Crystal, Symmetry, Functional, Remark, Result
orthorhombic AgBaKSnTe4, I222, r²SCAN, -, mean atomic volume 34.1 A^3/atom
cubic ReTa, Pm-3m, r2SCAN+rVV10, -, mean atomic volume 16.1 A^3/atom
rhombohedral CLuSc, R3m, r2SCAN+D4, -, mean atomic volume 19.0 A^3/atom
tetragonal LaOPRh, P4/nmm, r²SCAN, the magnetic order is undecided, largest atom-resolved magnetic moment 0.29 μ_B; μ_0M 0.06 T; abs((N_↑ − N_↓)/(N_↑ + N_↓)) at E_F 32 %; magnetic energy difference ΔE = E_other − E_FM (lowest-energy other order) 0.0 meV per magnetic atom